DFT results

- Sr2BiNbO6 (I4/m): AM05 reciprocal of the direction-averaged inverse hole effective mass 0.425 m₀
- HgSO4 (Pmn21): DFT-PBE (remark: doubtful) reciprocal of the direction-averaged inverse hole effective mass 1.500 m₀
- ordered ScTa₀.₅Nb₀.₅O₄ (No. 3): DFT-PBE (remark: doubtful) reciprocal of the direction-averaged inverse hole effective mass 2.590 m₀
- Ca₄O₈PbSn (No. 10): DFT-PBE (remark: doubtful) reciprocal of the direction-averaged inverse hole effective mass 2.483 m₀
- Zn4HfSnO8 (P2/m), on the lattice of Cd4HfSnO8: DFT-PBEsol (remark: doubtful) reciprocal of the direction-averaged inverse hole effective mass 2.937 m₀
- AlGa₆Sb₇ (No. 44): DFT-r2SCAN reciprocal of the direction-averaged inverse hole effective mass 0.078 m₀
- AgCl₄Cu₃ (No. 215): DFT (LDA) reciprocal of the direction-averaged inverse hole effective mass 0.802 m₀
- Ga₂N₅Sc₂Y (No. 44): r²SCAN+D3(BJ) reciprocal of the direction-averaged inverse hole effective mass 0.441 m₀
- Nb2O5 (Cmmm): DFT-r2SCAN reciprocal of the direction-averaged inverse hole effective mass 2.014 m₀
- ordered PbZr₀.₅Ti₀.₅O₃ (No. 99): DFT-PBE reciprocal of the direction-averaged inverse hole effective mass 0.534 m₀
- KNa₂S₃ (No. 38): DFT-PBE reciprocal of the direction-averaged inverse hole effective mass 1.458 m₀
- BIn₃N₄ (No. 36): DFT (LDA) reciprocal of the direction-averaged inverse hole effective mass 1.165 m₀